Simulation summary

Po₂Bi₂S, 2D sheet, two layers, turned 180°, Po over Po by MS0 → E_vac − E_CBM 4.36 eV
lutetium oxide bromide (LuOBr), 2D sheet, two layers, turned 180°, Br over O by mBEEF → E_vac − E_CBM 3.19 eV
ZnPbSeTe, 2D sheet, two layers, turned 180°, Se over Zn by HISS (remark: doubtful) → E_vac − E_CBM 4.34 eV
BSe, sheet by mBEEF → E_vac − E_CBM 2.91 eV
Te2As2S, sheet, two layers, turned 180°, Te over S by r2SCAN+D3(BJ) → E_vac − E_CBM 3.93 eV
Bi₂Pb₂S₅, 2D sheet, two layers, turned 180°, S over a deeper S by r2SCAN+rVV10 → E_vac − E_CBM 5.23 eV
VSe₂H, 2D sheet, two layers, turned 180°, Se over Se by HSE06+D3 → E_vac − E_CBM 4.05 eV
MgSnSi2O6, sheet, two layers, parallel, Sn over Si by r2SCAN meta-GGA (remark: doubtful) → E_vac − E_CBM 0.62 eV
MgCaSbI, 2D sheet, two layers, parallel, I over Ca by rVV10 → E_vac − E_CBM 3.76 eV
WSTe, 2D sheet, two layers, parallel, S over W by rev-vdW-DF2 (remark: doubtful) → E_vac − E_CBM 3.26 eV
cadmium(II) bromide (CdBr₂), 2D sheet, two layers, parallel, Br over Br by HSE06@PBE → E_vac − E_CBM 3.73 eV
silicon monophosphide (SiP), 2D sheet by rVV10 → E_vac − E_CBM 4.49 eV
Po₃Bi₂, 2D sheet, two layers, turned 180°, Po over Po by HSE06+D3 → E_vac − E_CBM 4.40 eV
NbS₂H, 2D sheet by TASK → E_vac − E_CBM 4.10 eV
GeP, sheet, two layers, parallel, P over Ge by DFT-LDA → E_vac − E_CBM 5.01 eV
Sb₂SSe₂, 2D sheet, two layers, parallel, Se over Se by r2SCAN+D4 → E_vac − E_CBM 4.80 eV